{"formula": "In2SSe2", "sg": "I4_1md, No. 109", "case": "Cd-on-In substitution, substituted fraction x = 1/12", "xc": "HSE06", "calculated HOMO-LUMO gap [eV]": 0.000}
{"formula": "Pb4Sn2Se3Te3", "sg": "P1", "case": "neutral Te-on-Se antisite (site 2 of 3), 24-atom cell", "xc": "AM05", "calculated HOMO-LUMO gap [eV]": 0.176}
{"formula": "ordered Mg0.125Hg0.25Zn0.625S", "sg": "P3m1, No. 156", "case": "Al-on-Zn substitution (site 4 of 5), substituted fraction x = 1/15", "xc": "HSE06", "calculated HOMO-LUMO gap [eV]": 0.000}
{"formula": "ZrRh3B", "sg": "Pm-3m", "case": "Cu substituting for Rh, 1 in 24", "xc": "HSE06", "calculated HOMO-LUMO gap [eV]": 0.000}